HSE06 gives the (C<sub>Si</sub> + Mg<sub>Si</sub>) complex in 4H-silicon carbide (P6<sub>3</sub>mc) (4H polytype, charge +1, spin 3/2, on the hexagonal site of Si and the quasi-cubic site of Si, about Cs symmetry, nucleus: Si with 4 C at 1.85 to 1.89 Å, 4.48 Å from the atom with the most spin, mean of 2 alike) (remark: the isotropic part lacks core polarization) a smallest-magnitude principal value of the ²⁹Si hyperfine tensor of 8.80 MHz, a middle principal silicon-29 HFC value by magnitude of 10.5 MHz and a largest-magnitude principal value of the ²⁹Si hyperfine tensor of 11.0 MHz.